Calculated properties

Compound & Symmetry & System & Functional & Remark & Result \\
\hline
ZnSnO$_3$ & R32 & In at the Sn position, 1 out of 8 & DFT-LDA & doubtful & total spin magnetic moment of the cell 0.442 μB; maximum spin magnetic moment on a single atom 0.048 μB \\
rutile VO$_2$ & P4$_2$/mnm & neutral vacant vanadium site, 24-atom host supercell & DFT (PBEsol) & doubtful & total spin magnetic moment of the cell 0.995 μB \\
Mg$_2$ZnO$_3$ & Immm & As at the O position (site 1 of 2), As doping level: 16.7% & WC & doubtful: the moment doesn't fit the electron count, so bands are partly filled on this k-mesh & total spin magnetic moment of the cell 0.640 μB; maximum spin magnetic moment on a single atom 0.398 μB \\
WMo$_3$Se$_8$ & P$\bar{6}$m2 & neutral Mo-on-Se antisite (site 1 of 4), 36-atom host supercell & DFT (PBE) & - & total spin magnetic moment of the cell 1.997 μB; maximum spin magnetic moment on a single atom 1.363 μB \\